Calculated properties

We ran DFT-r2SCAN on ZnMnHfS4 in Imma and found that its largest on-site spin moment (sphere-integrated) is 4.28 Bohr magnetons and its altermagnetic stabilisation energy, min E_other − min E_AM is -11 meV per magnetic atom. We ran DFT-r2SCAN on Ca2InRhO6 in No. 14 and found that its largest on-site spin moment (sphere-integrated) is 0.92 Bohr magnetons and its altermagnetic stabilisation energy, min E_other − min E_AM is -3.1 meV per magnetic atom.